* intermetallic Pt₂AuGa in P4/mmm, #123, (001) facet: DFT-r2SCAN γ_surf 1.28 J m-2
* zirconium technetium gallium boride Zr₃Tc₂Ga₃B in P6₃/mcm, #193, (112̄0) facet: DFT-r2SCAN γ_surf 1.89 J m-2
* Lu₃SbSe₆ in Fdd2, #43, (101) facet: r2SCAN+rVV10 γ_surf 0.68 J m-2
* I₂O₄Pb₅ in C2/m, #12, (201) facet: r2SCAN+rVV10 γ_surf 0.30 J m-2
* barium nickel copper nitride Ba₂Ni₂CuN₂ in Cmce, #64, (010) facet: DFT-r2SCAN γ_surf 0.59 J m-2
* Pd2TiAl in P63/mmc, (0001) surface: DFT-r2SCAN γ_surf 1.72 J m-2
* lutetium osmium silicide LuOs₂Si₂ in I4/mmm, #139, (001) facet, another cut: r2SCAN+rVV10 γ_surf 2.05 J m-2
* lithium barium copper germanide LiBaCuGe in P2₁/m, #11, (101) facet: DFT-PBE γ_surf 0.55 J m-2
* intermetallic Pt₂BeAl in Fm3̄m, #225, (111) facet: DFT-r2SCAN γ_surf 1.40 J m-2
* copper zirconium telluride CuZrTe₂ in P3m1, #156, (0001) facet: r2SCAN+rVV10 γ_surf 0.02 J m-2
* intermetallic ErPt in Pnma, #62, (210) facet: DFT-r2SCAN γ_surf 1.20 J m-2
* intermetallic ZrIr₃Pt₂Al₂ in P4/mmm, #123, (113) facet: DFT-r2SCAN γ_surf 2.36 J m-2
* intermetallic BaLaAu in P6₃/mmc, #194, (101̄2) facet: r2SCAN+rVV10 γ_surf 0.32 J m-2
* LiBa3Pd6Ag2 in R-3m, (0001) surface: DFT-r2SCAN γ_surf 0.58 J m-2
* iridium mercury boride Ir₄Hg₂B₃ in Amm2, #38, (001) facet, another cut: r2SCAN+rVV10 (remark: perhaps lowered by a distortion) γ_surf 0.79 J m-2
* intermetallic CsBa₄Au₅ in Cmcm, #63, (001) facet: DFT-PBE γ_surf 0.23 J m-2
* intermetallic Th₂Hg in I4/mcm, #140, (211) facet: DFT-PBE γ_surf 0.98 J m-2
* barium nickel gallium silicide Ba₂Ni₂Ga₃Si in Cm, #8, (100) facet, no spin: DFT-r2SCAN γ_surf 0.65 J m-2
* lanthanum iridium germanide LaIrGe₃ in I4mm, #107, (112) facet: r2SCAN+rVV10 γ_surf 1.31 J m-2
* intermetallic BaPtCd₂ in Cmcm, #63, (010) facet: DFT-PBE γ_surf 0.51 J m-2
* intermetallic BaY₂Ga₆ in P6/mmm, #191, (0001) facet, another cut: DFT-PBE γ_surf 0.80 J m-2
* lanthanum iridium boride LaIr₂B₂ in Fddd, #70, (010) facet: DFT-PBE γ_surf 1.50 J m-2
* Ca6GaAsO2 in Fm-3m, (110) surface: DFT-r2SCAN γ_surf 0.78 J m-2
* Cs2Cd2O3 in P21/m, (110) surface: r2SCAN+rVV10 γ_surf 0.56 J m-2